{"formula": "Ga3AlTeSe3", "sg": "P3m1", "xc": "r2SCANh", "theoretical minimum direct energy gap [eV]": 1.541}
{"formula": "Be₄Zn₂Se₅Te", "sg": "P3m1", "case": "+1% equibiaxial strain in (0001), other strain components zero", "xc": "evGW0@r2SCAN", "theoretical minimum direct energy gap [eV]": 3.412}